Computed values

With DFT-r2SCAN, we obtain for the Σ29 (520)[001] symmetric tilt grain boundary in diamond-cubic Ge (remark: not checked against measurements; may depend on the cell's size) a grain boundary energy of 0.449 J/m2 and an excess volume normalized by grain boundary area of 0.12 Å.
Calculations on the reaction O-H* + RuCp2 → O-Ru(C5H5)* + CpH (RuCp2 = bis(cyclopentadienyl)ruthenium) at a full inhibitor layer of acetic acid (bound by AcOH + OH* → C2H3O2* + H2O; 3.4 per nm²) on amorphous SiO2 with 4.1 OH per nm² (1.45 nm² cell) with optB88-vdW//r²SCAN+rVV10 (remark: not checked against measurements; one patch of a glass that a learned potential made; the slab has a lower form) yield a reaction energy from the separated reactants to the adsorbed products of 1.46 eV.
With r²SCAN+rVV10 with spin–orbit coupling, we obtain for the in-layer Se interstitial defect in free-standing ML 2H-MoSe₂ (remark: the same atoms are lower as another defect; such values missed their lab check) a (2+/1+) CTL above the VBM of -0.37 eV, a (2+/1+) CTL below the CBM of 1.84 eV, a Fermi-level position of the +2/+1 charge-state transition, with the vacuum level as zero of -5.85 eV, a (1+/0) CTL above the VBM of 0.44 eV, a (1+/0) CTL below the CBM of 1.02 eV and a Fermi-level position of the +1/0 charge-state transition, with the vacuum level as zero of -5.04 eV.
With ωB97M-V//ωB97X-D3(BJ), we obtain for the gas-phase dissociation Ru(allyl)2(CO)2 → Ru(allyl)2(CO) + CO (remark: not checked against measurements) a bond dissociation energy D_0 of 1.52 eV.
Calculations on the reaction Ru(PhEt)(Et-chd·H)* + H2 → Ru(Et-chd·H)(H2)* + PhEt (with further changes of bonds) on noncrystalline Al₂O₃ having OH at an areal density of 7.2 per nm², plus the surface species produced by O-H* + Ru(PhEt)(Et-chd) → O-Ru(PhEt)(Et-chd·H)* (1.11 nm² cell, gas at 10 Pa) with transition-state theory on ωB97M-V//r²SCAN+rVV10 (remark: not checked against measurements; a higher saddle may lie on the way; a lower path may exist; one patch of a glass that a learned potential made; other bonds change too; the slab has a lower form) yield a log10(r_net / s⁻¹) per site at 150 °C, competing reactions neglected of -1.0, a log10(r_net / s⁻¹) per site at 250 °C, competing reactions neglected of 0.0, a log10(r_net / s⁻¹) per site at 350 °C, competing reactions neglected of 0.6 and a log10(r_net / s⁻¹) per site at 450 °C, competing reactions neglected of 1.1.
Calculations on gaseous BaI (name: barium monoiodide) with r²SCAN-D4//ωB97X-D3(BJ) (remark: not checked against measurements; probably a little low, as the bonds to iodine come out too short) yield a VDE of the anion of 0.85 eV.
With scalar-relativistic r²SCAN, we obtain for an isolated pair of neutral Ge atoms (lowest electronic state found, classical scattering by the repulsive part of the potential, by centre-of-mass energy) (remark: not checked against measurements) a diffusion cross section at 100 eV of 3.66 Å², a diffusion cross section at 300 eV of 2.34 Å², a diffusion cross section at 1000 eV of 1.32 Å² and a diffusion cross section at 3000 eV of 0.679 Å².
With RPBE + dilute-defect thermodynamics with r²SCAN vibrations, we obtain for the point defect Rh_Si in Rh₂Si (No. 62) (remark: not checked against measurements) a lg c_d at thermal equilibrium, 400 °C, stoichiometric material, c_d per lattice site of -10.0, a log10 c_eq (per lattice site) at 400 °C, Rh-rich by 0.2 at.% of -2.7 and a log10 c_eq (per lattice site) at 400 °C, Si-rich by 0.2 at.% of -24.0.
Calculations on a nearest-neighbor Se_Si–V_Si pair in diamond cubic Si (No. 227) (charge +1, spin 1/2, about Cs symmetry, nucleus: Si with 3 Si at 2.34 Å, with the most spin) with DFT-HSE06 (remark: the isotropic part lacks core polarization) yield an isotropic hyperfine interaction with the ²⁹Si nucleus of -299 MHz and an anisotropic part b of the silicon-29 hyperfine interaction (where A∥ = a + 2b) of -57.1 MHz.
Calculations on a free-standing (010) slab of monoclinic (P21/c) ZrO₂ with 6 cation layers (with 1 × (3 O replaced by 2 N) on each face per 27 Å² cell) with one-shot HSE06 on r²SCAN+rVV10 orbitals and geometries (remark: this method missed its lab check; the k-mesh can miss a band edge) yield an average bulk-referenced IP of the two surfaces of 8.81 eV.
With r²SCAN-D4//ωB97X-D3(BJ), we obtain for the gas-phase dissociation SnF3 → SnF2 + F (remark: not checked against measurements) a bond dissociation energy D_0 of 2.79 eV.
With rev-vdW-DF2, we obtain for an adlayer of CoCp on Co/Si-terminated CoSi2(110) (1.21 nm² cell) a work function of the adsorbate-covered surface at 0.8 per nm² of 4.39 eV, a mean Bader partial charge summed over each adsorbate, at 0.8 adsorbates per square nanometer of -0.74 e, a work function of the adsorbate-covered surface at 1.6 per nm² of 4.24 eV, a mean Bader partial charge summed over each adsorbate, at 1.6 adsorbates per square nanometer of -0.17 e, a work function of the adsorbate-covered surface at 2.5 per nm² of 3.89 eV and a mean Bader partial charge summed over each adsorbate, at 2.5 adsorbates per square nanometer of -0.36 e.
With harmonic transition-state theory on optB88-vdW//rev-vdW-DF2, we obtain for the dissociation of adsorbed PO into O and P adatoms on Si-terminated PtSi(011) (lattice constants b < a < c) (remark: the same calculation in rev-vdW-DF2 missed its lab check on barriers) a log10 of the forward rate constant in s⁻¹ at 200 °C of 2.7, a log10 of the forward rate constant in s⁻¹ at 300 °C of 4.6 and a log10 of the forward rate constant in s⁻¹ at 400 °C of 5.9.
Calculations on HfCl4 adsorbed on a full inhibitor layer of benzotriazole (bound by benzotriazole → C6H5N3*; 1.9 per nm²), less one molecule per cell, on bare Ru(0001) surface (1.57 nm² cell) with transition-state theory on rev-vdW-DF2//r²SCAN+rVV10 (remark: not checked against measurements; with estimated vibrations) yield an Arrhenius activation energy E_a,des for desorption of the intact molecule, T = 250 °C of 2.57 eV, a common logarithm of k_des in s⁻¹ for the molecularly adsorbed species leaving intact at 150 °C of -13.0, a common logarithm of k_des in s⁻¹ for the molecularly adsorbed species leaving intact at 250 °C of -7.2 and a common logarithm of k_des in s⁻¹ for the molecularly adsorbed species leaving intact at 350 °C of -3.2.
Calculations on a nearest-neighbor La_Hf–Hᵢ pair in HfZrO₄ (No. 7) (an ordered alloy, in its lowest form at each charge) with DFT-HSE06 (remark: not checked against measurements) yield a V_rel (q = 0) of 15.2 Å3, a dE_f/dε for biaxial strain in the (001) plane, tension positive, q = 0 of -282 meV/% and a strain derivative of the defect formation energy under uniaxial tension along [100], charge state 0 of -88 meV/%.
With HSE06 on r²SCAN+rVV10 geometries, we obtain for a free-standing (001) film of 5 cation layers cut from tetragonal (P42/nmc) HfO2 (indexed on a 3.6 × 3.6 × 5.2 Å cell, bare) (remark: not checked against measurements; it may have no barrier to the lower form; only metastable; the k-mesh can miss a band edge) a mean electron affinity χ of the two faces, referenced to the bulk conduction band minimum of 2.76 eV.
With ωB97M-V//ωB97X-D3(BJ), we obtain for the gas-phase electron-impact dissociative ionization In(SiH₃) + e⁻ → SiH₃⁺ + In + 2e⁻ (remark: not checked against measurements) a thermochemical threshold at 0 K of 10.04 eV.
Calculations on tetragonal (P42/nmc) ZrO₂ co-doped with 3.12 at.% Ge and 3.12 at.% Ti (cation basis) (stress-free, one quasi-random Zr30GeTiO64 cell) with DFT-r2SCAN (remark: not checked against measurements; the cell is held, and may deform if free) yield a mean optical dielectric constant of 5.07.
With DFT-r2SCAN, we obtain for oxygen vacancy in amorphous indium–gallium–zinc oxide (In:Ga:Zn atomic ratio 5:1:6) (162-atom sample no. 1) (remark: a learned potential made the glass; not checked against measurements; the highest saddle's energy is only estimated) an E_m (long-range, from the deepest site), q = +2 of 1.00 eV.
With r²SCAN+rVV10, we obtain for an O vacancy near the interface of Al2O3 on Ga-terminated GaAs(001) (0.1 Å into the amorphous Al2O3 from interface 1, the upper cation-terminated (001) face of GaAs against Al2O3, total charge 0, reaction: the O vacancy + H2 → 2 H on its cations) (remark: one path at one site in one model; not checked against measurements) an E_a,fwd of 0.29 eV, an E_a,rev of 1.36 eV and a reaction energy ΔE_r (E_FS − E_IS) of -1.07 eV.
Calculations on an isolated pair of neutral Ne and Zr atoms (lowest electronic state found, head-on collision, by centre-of-mass energy) with scalar-relativistic ωB97M-V (remark: not checked against measurements) yield a minimum internuclear distance at a collision energy of 1 eV of 2.038 Å, a minimum internuclear distance at a collision energy of 3 eV of 1.752 Å, a minimum internuclear distance at a collision energy of 10 eV of 1.462 Å, a minimum internuclear distance at a collision energy of 30 eV of 1.197 Å, a minimum internuclear distance at a collision energy of 100 eV of 0.904 Å and a minimum internuclear distance at a collision energy of 300 eV of 0.681 Å.
With r²SCAN+rVV10//rev-vdW-DF2, we obtain for the reaction Al(C₂H₅)₃* + TaF₅* → Al(C₂H₅)₃F* + TaF₄* on the Al-terminated Al₃Ta(110) surface (remark: the same calculation in rev-vdW-DF2 missed its lab check; only an estimate, as no saddle converged; further bonds break past the saddle) a ΔE‡ from the separately adsorbed reactants of 0.16 eV.
Calculations on tetragonal P42/nmc HfO₂ with Nd substituting 18.8% of the cation sites and charge-compensating vacancies on 4.69% of the O sites (stress-free, one quasi-random Hf26Nd6O61 cell) with DFT-r2SCAN (remark: the same calculation in r2SCAN+rVV10 missed its lab check; the polar phase is strongly distorted; the tetragonal cell is distorted, and is tetragonal only on average; nearer to cubic than to tetragonal) yield an energy relative to the polar o-phase (Pca2_1) of -75.2 meV per formula unit.
With DFT-HSE06, we obtain for the point defect Rh_Ga in monoclinic Ga₂O₃ (in its lowest form at each charge) (remark: the supercell may bias an open shell's anisotropy; not checked against measurements) a change in defect formation energy at -1.5% volumetric strain under hydrostatic deformation, charge state +1, Fermi level at the VBM of 20 meV, a change in defect formation energy at +1.5% volumetric strain under hydrostatic deformation, charge state +1, Fermi level at the VBM of -19 meV, a strain-induced shift in formation energy under -2% in-plane biaxial strain on (001), q = +1, E_F = E_VBM of 28 meV, a strain-induced shift in formation energy under +2% in-plane biaxial strain on (001), q = +1, E_F = E_VBM of 56 meV, a ΔE^f (q = +1, E_F = E_v, σ ∥ [100], ε = -1%) of -10 meV and a ΔE^f (q = +1, E_F = E_v, σ ∥ [100], ε = +1%) of 12 meV.